Relaxed structures from a DFT study of these cases:
- a 2-atom Ti cluster on Rh(111)
- a single Ti adatom on Rh(111)
- a 3-atom Ti cluster on Rh(111)
- a 4-atom Ti cluster on Rh(111)
- a 5-atom Ti cluster on Rh(111)
- a 6-atom Ti cluster on Rh(111)

They can include metastable forms and reference structures, such as a clean host or a free molecule. Learned potentials proposed many of the starting structures, and made any amorphous part.

A slab (Rh64Ti), relaxed in PBEsol with the first 32 atoms held:
65
Lattice="10.692 0 0 5.346 9.2596 0 0 0 25.047" pbc="T T F"
Rh 1.336 0.772 1.996
Rh 4.01 0.772 1.996
Rh 6.682 0.772 1.996
Rh 9.356 0.772 1.996
Rh 2.673 3.087 1.996
Rh 5.346 3.087 1.996
Rh 8.019 3.087 1.996
Rh 10.692 3.087 1.996
Rh 4.01 5.401 1.996
Rh 6.682 5.401 1.996
Rh 9.356 5.401 1.996
Rh 12.028 5.401 1.996
Rh 5.346 7.716 1.996
Rh 8.019 7.716 1.996
Rh 10.692 7.716 1.996
Rh 13.365 7.716 1.996
Rh 2.673 1.543 4.178
Rh 5.346 1.543 4.178
Rh 8.019 1.543 4.178
Rh 10.692 1.543 4.178
Rh 4.01 3.858 4.178
Rh 6.682 3.858 4.178
Rh 9.356 3.858 4.178
Rh 12.028 3.858 4.178
Rh 5.346 6.173 4.178
Rh 8.019 6.173 4.178
Rh 10.692 6.173 4.178
Rh 13.365 6.173 4.178
Rh 6.682 8.488 4.178
Rh 9.356 8.488 4.178
Rh 12.028 8.488 4.178
Rh 14.702 8.488 4.178
Rh 2.674 0.001 6.329
Rh 8.02 0.001 6.327
Rh 1.345 2.315 6.318
Rh 4.002 2.315 6.319
Rh 6.68 2.313 6.321
Rh 9.36 2.313 6.321
Rh 2.674 4.625 6.329
Rh 5.347 4.63 6.327
Rh 8.02 4.634 6.321
Rh 10.693 4.63 6.327
Rh 4.015 6.948 6.329
Rh 12.025 6.947 6.329
Rh 6.679 6.953 6.319
Rh 9.36 6.952 6.318
Rh 5.352 9.253 6.319
Rh 10.688 9.253 6.319
Rh 1.269 0.814 8.54
Rh 4.08 0.812 8.541
Rh 6.695 0.774 8.478
Rh 9.345 0.773 8.479
Rh 2.675 3.103 8.488
Rh 5.354 3.096 8.479
Rh 8.02 3.087 8.464
Rh 10.685 3.097 8.479
Rh 4.011 5.402 8.473
Rh 6.679 5.391 8.479
Rh 9.361 5.391 8.479
Rh 12.029 5.402 8.473
Rh 8.021 7.634 8.538
Rh 5.335 7.71 8.489
Rh 10.708 7.709 8.488
Rh 13.367 7.717 8.473
Ti 2.67 -0.001 10.148

A slab (Rh64Ti, net moment 0.9 μB), relaxed in r2SCAN+rVV10 with the first 32 atoms held:
65
Lattice="10.7147 0 0 5.3573 9.2792 0 0 0 25.1" pbc="T T F"
Rh 1.339 0.774 2
Rh 4.019 0.774 2
Rh 6.696 0.774 2
Rh 9.376 0.774 2
Rh 2.679 3.093 2
Rh 5.357 3.093 2
Rh 8.036 3.093 2
Rh 10.715 3.093 2
Rh 4.019 5.412 2
Rh 6.696 5.412 2
Rh 9.376 5.412 2
Rh 12.054 5.412 2
Rh 5.357 7.732 2
Rh 8.036 7.732 2
Rh 10.715 7.732 2
Rh 13.393 7.732 2
Rh 2.679 1.546 4.187
Rh 5.357 1.546 4.187
Rh 8.036 1.546 4.187
Rh 10.715 1.546 4.187
Rh 4.019 3.866 4.187
Rh 6.696 3.866 4.187
Rh 9.376 3.866 4.187
Rh 12.054 3.866 4.187
Rh 5.357 6.186 4.187
Rh 8.036 6.186 4.187
Rh 10.715 6.186 4.187
Rh 13.393 6.186 4.187
Rh 6.696 8.506 4.187
Rh 9.376 8.506 4.187
Rh 12.054 8.506 4.187
Rh 14.733 8.506 4.187
Rh 2.678 0 6.34
Rh 8.036 0 6.347
Rh 1.348 2.321 6.332
Rh 4.009 2.321 6.332
Rh 6.693 2.317 6.34
Rh 9.379 2.317 6.34
Rh 2.678 4.635 6.348
Rh 5.358 4.639 6.347
Rh 8.036 4.643 6.339
Rh 10.714 4.639 6.347
Rh 4.021 6.961 6.348
Rh 6.691 6.966 6.332
Rh 9.381 6.966 6.332
Rh 12.05 6.961 6.348
Rh 5.361 9.27 6.332
Rh 10.711 9.271 6.332
Rh 6.706 0.774 8.507
Rh 9.365 0.774 8.507
Rh 2.678 3.105 8.511
Rh 5.362 3.1 8.507
Rh 8.036 3.093 8.495
Rh 10.709 3.1 8.507
Rh 4.019 5.412 8.504
Rh 6.692 5.404 8.507
Rh 9.379 5.404 8.507
Rh 12.053 5.412 8.504
Rh 5.346 7.726 8.511
Rh 10.725 7.726 8.511
Rh 13.393 7.734 8.504
Rh 1.271 0.812 8.568
Rh 4.086 0.812 8.567
Rh 8.036 7.654 8.567
Ti 2.676 0.001 10.174

A slab (Rh64Ti), relaxed in RPBE with the first 32 atoms held:
65
Lattice="10.9002 0 0 5.4501 9.4399 0 0 0 25.5347" pbc="T T F"
Rh 1.362 0.787 2.035
Rh 4.088 0.787 2.035
Rh 6.812 0.787 2.035
Rh 9.538 0.787 2.035
Rh 2.725 3.147 2.035
Rh 5.45 3.147 2.035
Rh 8.175 3.147 2.035
Rh 10.9 3.147 2.035
Rh 4.088 5.506 2.035
Rh 6.812 5.506 2.035
Rh 9.538 5.506 2.035
Rh 12.262 5.506 2.035
Rh 5.45 7.866 2.035
Rh 8.175 7.866 2.035
Rh 10.9 7.866 2.035
Rh 13.625 7.866 2.035
Rh 2.725 1.573 4.259
Rh 5.45 1.573 4.259
Rh 8.175 1.573 4.259
Rh 10.9 1.573 4.259
Rh 4.088 3.933 4.259
Rh 6.812 3.933 4.259
Rh 9.538 3.933 4.259
Rh 12.262 3.933 4.259
Rh 5.45 6.293 4.259
Rh 8.175 6.293 4.259
Rh 10.9 6.293 4.259
Rh 13.625 6.293 4.259
Rh 6.812 8.653 4.259
Rh 9.538 8.653 4.259
Rh 12.262 8.653 4.259
Rh 14.988 8.653 4.259
Rh 2.725 -0.001 6.447
Rh 8.175 0 6.445
Rh 1.371 2.358 6.435
Rh 4.078 2.359 6.435
Rh 6.808 2.357 6.439
Rh 9.542 2.357 6.439
Rh 2.725 4.713 6.447
Rh 5.45 4.719 6.445
Rh 8.175 4.724 6.439
Rh 10.9 4.719 6.445
Rh 4.093 7.082 6.447
Rh 6.809 7.088 6.435
Rh 9.541 7.088 6.436
Rh 12.257 7.083 6.447
Rh 5.455 9.432 6.435
Rh 10.895 9.432 6.436
Rh 6.823 0.788 8.64
Rh 9.526 0.788 8.64
Rh 8.175 3.146 8.624
Rh 2.725 3.163 8.649
Rh 5.457 3.155 8.64
Rh 10.893 3.155 8.64
Rh 4.087 5.506 8.633
Rh 6.808 5.496 8.64
Rh 9.542 5.496 8.64
Rh 12.262 5.506 8.633
Rh 5.436 7.858 8.649
Rh 10.914 7.858 8.649
Rh 13.625 7.866 8.633
Rh 1.29 0.828 8.714
Rh 4.159 0.828 8.714
Rh 8.175 7.783 8.713
Ti 2.722 0 10.335

A slab (Rh64Ti2), relaxed in PBEsol with the first 32 atoms held:
66
Lattice="10.692 0 0 5.346 9.2596 0 0 0 25.047" pbc="T T F"
Rh 1.336 0.772 1.996
Rh 4.01 0.772 1.996
Rh 6.682 0.772 1.996
Rh 9.356 0.772 1.996
Rh 2.673 3.087 1.996
Rh 5.346 3.087 1.996
Rh 8.019 3.087 1.996
Rh 10.692 3.087 1.996
Rh 4.01 5.401 1.996
Rh 6.682 5.401 1.996
Rh 9.356 5.401 1.996
Rh 12.028 5.401 1.996
Rh 5.346 7.716 1.996
Rh 8.019 7.716 1.996
Rh 10.692 7.716 1.996
Rh 13.365 7.716 1.996
Rh 2.673 1.543 4.178
Rh 5.346 1.543 4.178
Rh 8.019 1.543 4.178
Rh 10.692 1.543 4.178
Rh 4.01 3.858 4.178
Rh 6.682 3.858 4.178
Rh 9.356 3.858 4.178
Rh 12.028 3.858 4.178
Rh 5.346 6.173 4.178
Rh 8.019 6.173 4.178
Rh 10.692 6.173 4.178
Rh 13.365 6.173 4.178
Rh 6.682 8.488 4.178
Rh 9.356 8.488 4.178
Rh 12.028 8.488 4.178
Rh 14.702 8.488 4.178
Rh 1.337 2.311 6.32
Rh 4.021 2.317 6.311
Rh 6.683 2.294 6.345
Rh 9.345 2.316 6.312
Rh 5.347 4.623 6.33
Rh 8.021 4.623 6.33
Rh 10.693 4.636 6.327
Rh 13.366 4.637 6.327
Rh 6.684 6.948 6.335
Rh 9.357 6.954 6.325
Rh 12.03 6.962 6.314
Rh 14.704 6.953 6.323
Rh 5.347 9.252 6.316
Rh 8.02 9.252 6.316
Rh 10.701 9.255 6.331
Rh 13.358 9.254 6.33
Rh 1.337 0.776 8.484
Rh 3.927 0.822 8.525
Rh 9.438 0.818 8.528
Rh 2.666 3.102 8.473
Rh 5.346 3.103 8.489
Rh 8.021 3.102 8.488
Rh 10.7 3.101 8.473
Rh 4.021 5.382 8.481
Rh 6.685 5.402 8.474
Rh 9.348 5.383 8.482
Rh 12.03 5.384 8.489
Rh 5.364 7.707 8.498
Rh 8.007 7.708 8.5
Rh 6.682 0.81 8.639
Rh 10.679 7.628 8.565
Rh 13.385 7.626 8.562
Ti 10.391 9.156 10.195
Ti 13.662 9.152 10.196

A slab (Rh64Ti2), relaxed in PBEsol with the first 32 atoms held:
66
Lattice="10.692 0 0 5.346 9.2596 0 0 0 25.047" pbc="T T F"
Rh 1.336 0.772 1.996
Rh 4.01 0.772 1.996
Rh 6.682 0.772 1.996
Rh 9.356 0.772 1.996
Rh 2.673 3.087 1.996
Rh 5.346 3.087 1.996
Rh 8.019 3.087 1.996
Rh 10.692 3.087 1.996
Rh 4.01 5.401 1.996
Rh 6.682 5.401 1.996
Rh 9.356 5.401 1.996
Rh 12.028 5.401 1.996
Rh 5.346 7.716 1.996
Rh 8.019 7.716 1.996
Rh 10.692 7.716 1.996
Rh 13.365 7.716 1.996
Rh 2.673 1.543 4.178
Rh 5.346 1.543 4.178
Rh 8.019 1.543 4.178
Rh 10.692 1.543 4.178
Rh 4.01 3.858 4.178
Rh 6.682 3.858 4.178
Rh 9.356 3.858 4.178
Rh 12.028 3.858 4.178
Rh 5.346 6.173 4.178
Rh 8.019 6.173 4.178
Rh 10.692 6.173 4.178
Rh 13.365 6.173 4.178
Rh 6.682 8.488 4.178
Rh 9.356 8.488 4.178
Rh 12.028 8.488 4.178
Rh 14.702 8.488 4.178
Rh 5.365 0.012 6.347
Rh 8.004 0.01 6.344
Rh 4.02 2.31 6.338
Rh 9.348 2.314 6.331
Rh 12.03 2.32 6.322
Rh 5.346 4.626 6.332
Rh 8.02 4.631 6.324
Rh 10.693 4.642 6.325
Rh 13.367 4.641 6.331
Rh 4.013 6.939 6.308
Rh 6.685 6.943 6.33
Rh 9.366 6.945 6.319
Rh 12.032 6.959 6.325
Rh 5.344 9.255 6.315
Rh 8.025 9.257 6.316
Rh 6.684 2.3 6.36
Rh 1.345 0.776 8.474
Rh 3.95 0.795 8.485
Rh 9.397 0.799 8.478
Rh 2.672 3.097 8.48
Rh 5.335 3.071 8.496
Rh 8.04 3.094 8.482
Rh 10.692 3.095 8.476
Rh 4.026 5.401 8.501
Rh 6.68 5.383 8.472
Rh 9.338 5.402 8.492
Rh 5.357 7.725 8.474
Rh 8 7.716 8.473
Rh 10.606 7.712 8.497
Rh 13.455 7.739 8.525
Rh 12.024 5.379 8.551
Ti 6.752 0.803 8.666
Ti 12.105 7.164 10.243
Rh 5.54 0.108 10.462

A slab (Rh64Ti2, net moment 1.8 μB), relaxed in r2SCAN+rVV10 with the first 32 atoms held:
66
Lattice="10.7147 0 0 5.3573 9.2792 0 0 0 25.1" pbc="T T F"
Rh 1.339 0.774 2
Rh 4.019 0.774 2
Rh 6.696 0.774 2
Rh 9.376 0.774 2
Rh 2.679 3.093 2
Rh 5.357 3.093 2
Rh 8.036 3.093 2
Rh 10.715 3.093 2
Rh 4.019 5.412 2
Rh 6.696 5.412 2
Rh 9.376 5.412 2
Rh 12.054 5.412 2
Rh 5.357 7.732 2
Rh 8.036 7.732 2
Rh 10.715 7.732 2
Rh 13.393 7.732 2
Rh 2.679 1.546 4.187
Rh 5.357 1.546 4.187
Rh 8.036 1.546 4.187
Rh 10.715 1.546 4.187
Rh 4.019 3.866 4.187
Rh 6.696 3.866 4.187
Rh 9.376 3.866 4.187
Rh 12.054 3.866 4.187
Rh 5.357 6.186 4.187
Rh 8.036 6.186 4.187
Rh 10.715 6.186 4.187
Rh 13.393 6.186 4.187
Rh 6.696 8.506 4.187
Rh 9.376 8.506 4.187
Rh 12.054 8.506 4.187
Rh 14.733 8.506 4.187
Rh 1.339 2.315 6.339
Rh 4.03 2.321 6.325
Rh 9.363 2.321 6.324
Rh 10.716 4.646 6.347
Rh 13.392 4.646 6.347
Rh 9.373 6.967 6.338
Rh 12.054 6.977 6.326
Rh 14.735 6.967 6.339
Rh 5.358 9.269 6.331
Rh 8.035 9.269 6.33
Rh 10.722 9.273 6.343
Rh 13.386 9.273 6.343
Rh 6.697 2.297 6.363
Rh 5.356 4.63 6.352
Rh 8.037 4.63 6.352
Rh 6.696 6.959 6.353
Rh 1.34 0.774 8.511
Rh 2.672 3.108 8.501
Rh 5.355 3.104 8.514
Rh 8.038 3.104 8.514
Rh 10.722 3.108 8.501
Rh 4.028 5.393 8.511
Rh 6.696 5.41 8.505
Rh 9.365 5.393 8.511
Rh 12.054 5.397 8.517
Rh 5.374 7.723 8.524
Rh 8.019 7.723 8.524
Rh 3.933 0.821 8.554
Rh 9.461 0.822 8.553
Rh 10.697 7.645 8.588
Rh 13.409 7.645 8.589
Rh 6.697 0.807 8.678
Ti 10.401 9.171 10.217
Ti 13.708 9.172 10.217

A slab (Rh64Ti2), relaxed in RPBE with the first 32 atoms held:
66
Lattice="10.9002 0 0 5.4501 9.4399 0 0 0 25.5347" pbc="T T F"
Rh 1.362 0.787 2.035
Rh 4.088 0.787 2.035
Rh 6.812 0.787 2.035
Rh 9.538 0.787 2.035
Rh 2.725 3.147 2.035
Rh 5.45 3.147 2.035
Rh 8.175 3.147 2.035
Rh 10.9 3.147 2.035
Rh 4.088 5.506 2.035
Rh 6.812 5.506 2.035
Rh 9.538 5.506 2.035
Rh 12.262 5.506 2.035
Rh 5.45 7.866 2.035
Rh 8.175 7.866 2.035
Rh 10.9 7.866 2.035
Rh 13.625 7.866 2.035
Rh 2.725 1.573 4.259
Rh 5.45 1.573 4.259
Rh 8.175 1.573 4.259
Rh 10.9 1.573 4.259
Rh 4.088 3.933 4.259
Rh 6.812 3.933 4.259
Rh 9.538 3.933 4.259
Rh 12.262 3.933 4.259
Rh 5.45 6.293 4.259
Rh 8.175 6.293 4.259
Rh 10.9 6.293 4.259
Rh 13.625 6.293 4.259
Rh 6.812 8.653 4.259
Rh 9.538 8.653 4.259
Rh 12.262 8.653 4.259
Rh 14.988 8.653 4.259
Rh 1.362 2.355 6.439
Rh 4.1 2.359 6.429
Rh 9.525 2.359 6.429
Rh 5.449 4.711 6.448
Rh 8.176 4.711 6.448
Rh 10.9 4.727 6.445
Rh 13.624 4.726 6.445
Rh 9.536 7.088 6.441
Rh 12.262 7.098 6.432
Rh 14.988 7.089 6.442
Rh 5.449 9.431 6.434
Rh 8.175 9.431 6.433
Rh 10.907 9.433 6.446
Rh 13.617 9.434 6.446
Rh 6.812 2.336 6.465
Rh 6.812 7.082 6.453
Rh 1.362 0.79 8.646
Rh 2.718 3.16 8.634
Rh 10.907 3.16 8.635
Rh 4.097 5.486 8.643
Rh 6.812 5.505 8.634
Rh 9.527 5.486 8.642
Rh 4.001 0.835 8.702
Rh 9.623 0.835 8.702
Rh 5.449 3.161 8.65
Rh 8.176 3.162 8.65
Rh 12.262 5.489 8.652
Rh 10.881 7.773 8.739
Rh 13.643 7.773 8.739
Rh 5.466 7.856 8.662
Rh 8.157 7.856 8.662
Rh 6.812 0.824 8.822
Ti 10.594 9.331 10.385
Ti 13.928 9.331 10.384

A slab (Rh64Ti3), relaxed in PBEsol with the first 32 atoms held:
67
Lattice="10.692 0 0 5.346 9.2596 0 0 0 25.047" pbc="T T F"
Rh 1.336 0.772 1.996
Rh 4.01 0.772 1.996
Rh 6.682 0.772 1.996
Rh 9.356 0.772 1.996
Rh 2.673 3.087 1.996
Rh 5.346 3.087 1.996
Rh 8.019 3.087 1.996
Rh 10.692 3.087 1.996
Rh 4.01 5.401 1.996
Rh 6.682 5.401 1.996
Rh 9.356 5.401 1.996
Rh 12.028 5.401 1.996
Rh 5.346 7.716 1.996
Rh 8.019 7.716 1.996
Rh 10.692 7.716 1.996
Rh 13.365 7.716 1.996
Rh 2.673 1.543 4.178
Rh 5.346 1.543 4.178
Rh 8.019 1.543 4.178
Rh 10.692 1.543 4.178
Rh 4.01 3.858 4.178
Rh 6.682 3.858 4.178
Rh 9.356 3.858 4.178
Rh 12.028 3.858 4.178
Rh 5.346 6.173 4.178
Rh 8.019 6.173 4.178
Rh 10.692 6.173 4.178
Rh 13.365 6.173 4.178
Rh 6.682 8.488 4.178
Rh 9.356 8.488 4.178
Rh 12.028 8.488 4.178
Rh 14.702 8.488 4.178
Rh 5.354 0.004 6.332
Rh 8.012 0.004 6.331
Rh 1.337 2.311 6.328
Rh 4.026 2.307 6.312
Rh 6.683 2.307 6.331
Rh 9.34 2.306 6.313
Rh 2.677 4.632 6.328
Rh 5.351 4.63 6.323
Rh 8.015 4.63 6.323
Rh 10.689 4.632 6.328
Rh 4.013 6.949 6.323
Rh 6.684 6.945 6.337
Rh 9.354 6.949 6.324
Rh 12.03 6.962 6.312
Rh 5.344 9.256 6.323
Rh 8.023 9.256 6.324
Rh 1.337 0.775 8.487
Rh 2.656 3.097 8.483
Rh 10.709 3.096 8.483
Rh 4.008 5.4 8.488
Rh 6.684 5.421 8.505
Rh 9.359 5.4 8.487
Rh 12.029 5.381 8.483
Rh 5.364 7.708 8.505
Rh 8.005 7.708 8.506
Rh 3.933 0.806 8.563
Rh 6.683 0.771 8.621
Rh 9.433 0.803 8.562
Rh 5.28 3.139 8.562
Rh 8.085 3.138 8.562
Rh 10.684 7.633 8.563
Rh 13.377 7.633 8.562
Ti 6.68 2.705 10.233
Ti 10.352 9.063 10.233
Ti 13.703 9.061 10.233

A slab (Rh64Ti3), relaxed in PBEsol with the first 32 atoms held:
67
Lattice="10.692 0 0 5.346 9.2596 0 0 0 25.047" pbc="T T F"
Rh 1.336 0.772 1.996
Rh 4.01 0.772 1.996
Rh 6.682 0.772 1.996
Rh 9.356 0.772 1.996
Rh 2.673 3.087 1.996
Rh 5.346 3.087 1.996
Rh 8.019 3.087 1.996
Rh 10.692 3.087 1.996
Rh 4.01 5.401 1.996
Rh 6.682 5.401 1.996
Rh 9.356 5.401 1.996
Rh 12.028 5.401 1.996
Rh 5.346 7.716 1.996
Rh 8.019 7.716 1.996
Rh 10.692 7.716 1.996
Rh 13.365 7.716 1.996
Rh 2.673 1.543 4.178
Rh 5.346 1.543 4.178
Rh 8.019 1.543 4.178
Rh 10.692 1.543 4.178
Rh 4.01 3.858 4.178
Rh 6.682 3.858 4.178
Rh 9.356 3.858 4.178
Rh 12.028 3.858 4.178
Rh 5.346 6.173 4.178
Rh 8.019 6.173 4.178
Rh 10.692 6.173 4.178
Rh 13.365 6.173 4.178
Rh 6.682 8.488 4.178
Rh 9.356 8.488 4.178
Rh 12.028 8.488 4.178
Rh 14.702 8.488 4.178
Rh 1.347 2.318 6.31
Rh 4.011 2.302 6.34
Rh 6.671 2.318 6.312
Rh 9.357 2.309 6.326
Rh 2.676 4.629 6.335
Rh 5.34 4.626 6.319
Rh 8.027 4.641 6.315
Rh 10.686 4.64 6.33
Rh 4.017 6.944 6.339
Rh 6.687 6.956 6.34
Rh 9.333 6.963 6.338
Rh 12.034 6.954 6.322
Rh 5.353 9.248 6.311
Rh 13.369 9.249 6.319
Rh 8.022 9.251 6.332
Rh 10.686 9.251 6.324
Rh 1.253 0.838 8.515
Rh 6.762 0.814 8.534
Rh 9.35 0.78 8.494
Rh 2.675 3.099 8.503
Rh 5.346 3.089 8.492
Rh 8.036 3.079 8.482
Rh 10.68 3.112 8.474
Rh 6.684 5.295 8.517
Rh 3.995 5.393 8.507
Rh 9.36 5.385 8.499
Rh 12.042 5.377 8.481
Rh 10.706 7.616 8.544
Rh 13.358 7.708 8.513
Rh 4.029 0.819 8.613
Rh 5.268 7.746 8.593
Rh 8.033 7.697 8.69
Ti 2.444 0.301 10.248
Ti 6.416 6.654 10.213
Ti 11.006 9.083 10.192

A slab (Rh64Ti3, net moment 1.5 μB), relaxed in r2SCAN+rVV10 with the first 32 atoms held:
67
Lattice="10.7147 0 0 5.3573 9.2792 0 0 0 25.1" pbc="T T F"
Rh 1.339 0.774 2
Rh 4.019 0.774 2
Rh 6.696 0.774 2
Rh 9.376 0.774 2
Rh 2.679 3.093 2
Rh 5.357 3.093 2
Rh 8.036 3.093 2
Rh 10.715 3.093 2
Rh 4.019 5.412 2
Rh 6.696 5.412 2
Rh 9.376 5.412 2
Rh 12.054 5.412 2
Rh 5.357 7.732 2
Rh 8.036 7.732 2
Rh 10.715 7.732 2
Rh 13.393 7.732 2
Rh 2.679 1.546 4.187
Rh 5.357 1.546 4.187
Rh 8.036 1.546 4.187
Rh 10.715 1.546 4.187
Rh 4.019 3.866 4.187
Rh 6.696 3.866 4.187
Rh 9.376 3.866 4.187
Rh 12.054 3.866 4.187
Rh 5.357 6.186 4.187
Rh 8.036 6.186 4.187
Rh 10.715 6.186 4.187
Rh 13.393 6.186 4.187
Rh 6.696 8.506 4.187
Rh 9.376 8.506 4.187
Rh 12.054 8.506 4.187
Rh 14.733 8.506 4.187
Rh 5.364 0.004 6.346
Rh 8.029 0.004 6.346
Rh 1.339 2.315 6.347
Rh 4.035 2.31 6.324
Rh 6.697 2.312 6.346
Rh 9.358 2.31 6.324
Rh 2.683 4.642 6.347
Rh 5.363 4.641 6.34
Rh 8.03 4.641 6.339
Rh 10.71 4.642 6.347
Rh 4.022 6.964 6.34
Rh 9.371 6.964 6.339
Rh 12.054 6.978 6.324
Rh 5.355 9.273 6.34
Rh 8.038 9.273 6.339
Rh 6.696 6.959 6.358
Rh 1.339 0.775 8.517
Rh 2.662 3.103 8.512
Rh 10.732 3.103 8.512
Rh 4.016 5.412 8.517
Rh 6.696 5.43 8.531
Rh 9.377 5.412 8.517
Rh 12.054 5.393 8.512
Rh 5.373 7.723 8.531
Rh 8.02 7.723 8.531
Rh 3.939 0.808 8.588
Rh 6.697 0.773 8.643
Rh 9.454 0.809 8.588
Rh 5.288 3.143 8.588
Rh 8.106 3.143 8.588
Rh 10.705 7.647 8.588
Rh 13.402 7.647 8.588
Ti 6.695 2.708 10.255
Ti 10.375 9.083 10.255
Ti 13.73 9.083 10.255

A slab (Rh64Ti3), relaxed in RPBE with the first 32 atoms held:
67
Lattice="10.9002 0 0 5.4501 9.4399 0 0 0 25.5347" pbc="T T F"
Rh 1.362 0.787 2.035
Rh 4.088 0.787 2.035
Rh 6.812 0.787 2.035
Rh 9.538 0.787 2.035
Rh 2.725 3.147 2.035
Rh 5.45 3.147 2.035
Rh 8.175 3.147 2.035
Rh 10.9 3.147 2.035
Rh 4.088 5.506 2.035
Rh 6.812 5.506 2.035
Rh 9.538 5.506 2.035
Rh 12.262 5.506 2.035
Rh 5.45 7.866 2.035
Rh 8.175 7.866 2.035
Rh 10.9 7.866 2.035
Rh 13.625 7.866 2.035
Rh 2.725 1.573 4.259
Rh 5.45 1.573 4.259
Rh 8.175 1.573 4.259
Rh 10.9 1.573 4.259
Rh 4.088 3.933 4.259
Rh 6.812 3.933 4.259
Rh 9.538 3.933 4.259
Rh 12.262 3.933 4.259
Rh 5.45 6.293 4.259
Rh 8.175 6.293 4.259
Rh 10.9 6.293 4.259
Rh 13.625 6.293 4.259
Rh 6.812 8.653 4.259
Rh 9.538 8.653 4.259
Rh 12.262 8.653 4.259
Rh 14.988 8.653 4.259
Rh 5.458 0.005 6.45
Rh 8.166 0.005 6.45
Rh 4.104 2.349 6.43
Rh 6.813 2.35 6.45
Rh 9.52 2.35 6.431
Rh 1.362 2.355 6.447
Rh 2.729 4.722 6.447
Rh 5.456 4.719 6.44
Rh 8.169 4.719 6.44
Rh 10.896 4.722 6.447
Rh 4.09 7.085 6.44
Rh 9.534 7.085 6.44
Rh 12.262 7.099 6.43
Rh 5.447 9.435 6.441
Rh 8.178 9.434 6.44
Rh 6.812 7.079 6.456
Rh 1.362 0.79 8.649
Rh 2.707 3.156 8.646
Rh 10.918 3.157 8.646
Rh 4.084 5.505 8.649
Rh 9.54 5.504 8.649
Rh 12.263 5.486 8.646
Rh 4.004 0.819 8.74
Rh 9.62 0.82 8.74
Rh 5.38 3.201 8.74
Rh 8.245 3.201 8.74
Rh 6.812 5.526 8.668
Rh 10.887 7.778 8.74
Rh 13.637 7.779 8.74
Rh 5.467 7.856 8.668
Rh 8.157 7.856 8.668
Rh 6.812 0.786 8.805
Ti 6.811 2.753 10.421
Ti 10.555 9.24 10.421
Ti 13.966 9.241 10.421

A slab (Rh64Ti4), relaxed in PBEsol with the first 32 atoms held:
68
Lattice="10.692 0 0 5.346 9.2596 0 0 0 25.047" pbc="T T F"
Rh 1.336 0.772 1.996
Rh 4.01 0.772 1.996
Rh 6.682 0.772 1.996
Rh 9.356 0.772 1.996
Rh 2.673 3.087 1.996
Rh 5.346 3.087 1.996
Rh 8.019 3.087 1.996
Rh 10.692 3.087 1.996
Rh 4.01 5.401 1.996
Rh 6.682 5.401 1.996
Rh 9.356 5.401 1.996
Rh 12.028 5.401 1.996
Rh 5.346 7.716 1.996
Rh 8.019 7.716 1.996
Rh 10.692 7.716 1.996
Rh 13.365 7.716 1.996
Rh 2.673 1.543 4.178
Rh 5.346 1.543 4.178
Rh 8.019 1.543 4.178
Rh 10.692 1.543 4.178
Rh 4.01 3.858 4.178
Rh 6.682 3.858 4.178
Rh 9.356 3.858 4.178
Rh 12.028 3.858 4.178
Rh 5.346 6.173 4.178
Rh 8.019 6.173 4.178
Rh 10.692 6.173 4.178
Rh 13.365 6.173 4.178
Rh 6.682 8.488 4.178
Rh 9.356 8.488 4.178
Rh 12.028 8.488 4.178
Rh 14.702 8.488 4.178
Rh 0.01 0.006 6.332
Rh 2.678 0.006 6.322
Rh 8.004 0 6.317
Rh 1.339 2.305 6.348
Rh 3.992 2.317 6.333
Rh 6.689 2.309 6.322
Rh 9.362 2.32 6.331
Rh 2.674 4.615 6.318
Rh 5.338 4.631 6.323
Rh 8.025 4.617 6.32
Rh 10.693 4.63 6.319
Rh 14.703 6.949 6.334
Rh 6.673 6.951 6.317
Rh 9.372 6.951 6.311
Rh 12.016 6.951 6.327
Rh 5.333 0.004 6.353
Rh 6.702 0.768 8.493
Rh 5.427 3.134 8.537
Rh 8.002 3.09 8.507
Rh 4.025 5.427 8.504
Rh 6.688 5.405 8.49
Rh 12.101 5.469 8.535
Rh 8.007 7.647 8.518
Rh 5.33 7.686 8.507
Rh 10.695 7.726 8.545
Rh 13.372 7.731 8.484
Rh 9.299 0.738 8.575
Rh 4.065 0.77 8.623
Rh 10.694 3.077 8.628
Rh 2.635 3.154 8.619
Rh 9.31 5.417 8.557
Rh 1.34 0.758 8.667
Ti 4.062 2.674 10.229
Ti 10.746 4.894 10.208
Ti 10.474 1.403 10.304
Ti 8.154 8.938 10.264
